Computed values

[DFT (r2SCAN)] Ba₃Lu₂O₇ (I4/mmm), under biaxial strain of +2% in the (110) plane: lowest optical phonon at the zone centre (negative if imaginary) = 44.96 cm⁻¹
[DFT (PBEsol)] SrHfPdAs₂ (I4̄m2), at the lattice parameters of SrHfNiAs₂: lowest optical phonon at the zone centre (negative if imaginary) = 80.68 cm⁻¹
[PET-MAD-S 1.6 (machine-learned potential)] RaPtBr₆ (R3̄m): lowest optical phonon at the zone centre (negative if imaginary) = -28.97 cm⁻¹
[DFT (PBEsol)] SrAl₄S₇ (C2/c): lowest optical phonon at the zone centre (negative if imaginary) = 28.13 cm⁻¹, mean electronic relative permittivity = 4.646, long-wavelength refractive index (mean over directions) = 2.155
[PET-MAD-S 1.6 (machine-learned potential)] Li2CdSnS3Se (Cm): lowest optical phonon at the zone centre (negative if imaginary) = 70.88 cm⁻¹
[DFT (PBEsol)] HgZn₃SeTe₃ (Pmm2), +2.25% shear, axes [100] and [010]: lowest optical phonon at the zone centre (negative if imaginary) = 26.87 cm⁻¹
[DFT (r2SCAN)] MgLi₅ (P6̄2m), at the lattice parameters of MgSn₅: lowest optical phonon at the zone centre (negative if imaginary) = 106.5 cm⁻¹
[hybrid DFT (HSE06)] Zr₃AgZn₂ (P4/mmm): lowest optical phonon at the zone centre (negative if imaginary) = 82.78 cm⁻¹
[DFT (r2SCAN)] Fe6AlGe (P4/mmm): lowest optical phonon at the zone centre (negative if imaginary) = 162.0 cm⁻¹
[SevenNet-l3i5 (machine-learned potential)] Hf₂Ru (P3̄m1): lowest optical phonon at the zone centre (negative if imaginary) = 69.41 cm⁻¹
[DFT (PBEsol)] MgLa2HfO6 (R3): lowest optical phonon at the zone centre (negative if imaginary) = 25.30 cm⁻¹, mean electronic relative permittivity = 4.767, long-wavelength refractive index (mean over directions) = 2.183, birefringence (extraordinary less ordinary index) = -0.091
[DFT (r2SCAN)] CaAg₄Sb₂ (R3̄m): lowest optical phonon at the zone centre (negative if imaginary) = 45.91 cm⁻¹
[rVV10] ZrSe2Br2 (C2/m), -3.6% biaxial strain in the (001) plane, other dimensions held: lowest optical phonon at the zone centre (negative if imaginary) = 61.33 cm⁻¹
[DFT (PBEsol)] BaCaZn2Ge2 (P-3m1), on the lattice of BaCaZn2Sn2 (remark: doubtful: it relaxed to a cell whose proportions differ from the given one's by over 8%): lowest optical phonon at the zone centre (negative if imaginary) = -35.57 cm⁻¹
[hybrid DFT (HSE06)] GdCuO2 (P63/mmc), -3% biaxial strain in the (0001) plane: lowest optical phonon at the zone centre (negative if imaginary) = 31.33 cm⁻¹
[DFT (PBEsol)] InGa4P2As3 (R3m), at 1 GPa: lowest optical phonon at the zone centre (negative if imaginary) = 40.56 cm⁻¹
[DFT (r2SCAN)] Sc₂InGaO₆ (P3̄m1): lowest optical phonon at the zone centre (negative if imaginary) = 83.44 cm⁻¹
[DFT (PBEsol)] LiMgPdSn-type VFeCoSi, at the lattice parameters of VFeCoGa: lowest optical phonon at the zone centre (negative if imaginary) = 210.7 cm⁻¹
[DFT (PBEsol)] Cu₂NiSiO₄ (P2/m), +1.6% strain applied along the [001] axis: lowest optical phonon at the zone centre (negative if imaginary) = 85.85 cm⁻¹
[DFT (PBEsol)] TiNbAl2 (P4/mmm): lowest optical phonon at the zone centre (negative if imaginary) = 238.7 cm⁻¹, resistivity from phonons at 300 K (in the basal plane) = 20.80 μΩ cm, resistivity from phonons at 300 K (along c) = 19.91 μΩ cm, electron-phonon coupling constant λ = 0.504, electrons' mean free path at 300 K = 5.650 nm
[hybrid DFT (HSE06)] Li₂GaScO₄ (I4̄): lowest optical phonon at the zone centre (negative if imaginary) = 216.3 cm⁻¹
[HSEsol] CsLiMnTe₂ (I4̄m2), under biaxial strain of -0.8% in the (001) plane (remark: not the ground state): lowest optical phonon at the zone centre (negative if imaginary) = 51.87 cm⁻¹
[rev-vdW-DF2] PtO₂ (platinum dioxide) (P6₃mc), under biaxial strain of -2% in the (0001) plane: lowest optical phonon at the zone centre (negative if imaginary) = 28.78 cm⁻¹, mean lattice thermal conductivity at 300 K = 272.5 W/(m K), lattice thermal conductivity across the c axis at 300 K = 407.3 W/(m K), mean lattice thermal conductivity at 300 K with a single isotope of each element = 290.5 W/(m K)
[HSEsol+SOC] SrGeF₆ (strontium hexafluorogermanate) (R3̄): lowest optical phonon at the zone centre (negative if imaginary) = 48.13 cm⁻¹
[DFT (r2SCAN)] In₂GaP₃ (I4̄m2), at a pressure of 4 GPa: lowest optical phonon at the zone centre (negative if imaginary) = 63.78 cm⁻¹, mean lattice thermal conductivity at 300 K = 42.52 W/(m K), lattice thermal conductivity across the c axis at 300 K = 46.98 W/(m K), mean lattice thermal conductivity at 300 K with a single isotope of each element = 43.60 W/(m K)
[SevenNet-l3i5 (machine-learned potential)] RuAgBi₂O₆ (R3): lowest optical phonon at the zone centre (negative if imaginary) = 48.80 cm⁻¹
[DFT (PBEsol)] LaYCo (Immm), +0.8% strain applied along the [100] axis: lowest optical phonon at the zone centre (negative if imaginary) = 55.86 cm⁻¹
[DFT (PBEsol)] SnPtS₂Se₂ (Imm2): lowest optical phonon at the zone centre (negative if imaginary) = 60.67 cm⁻¹, mean lattice thermal conductivity at 300 K = 11.09 W/(m K), mean lattice thermal conductivity at 300 K with a single isotope of each element = 11.37 W/(m K)
[SevenNet-0 (machine-learned potential)] TaAgPtPd (I4̄m2): lowest optical phonon at the zone centre (negative if imaginary) = 92.72 cm⁻¹
[DFT (r2SCAN)] Al₂NP (Pmn2₁): lowest optical phonon at the zone centre (negative if imaginary) = 108.5 cm⁻¹, mean lattice thermal conductivity at 300 K = 35.55 W/(m K), mean lattice thermal conductivity at 300 K with a single isotope of each element = 35.56 W/(m K)
[DFT (LDA)] CdI2-type vanadium diiodide (P3̄m1): lowest optical phonon at the zone centre (negative if imaginary) = 96.95 cm⁻¹
[DFT (r2SCAN)] AlB2-type niobium diboride: lowest optical phonon at the zone centre (negative if imaginary) = 425.2 cm⁻¹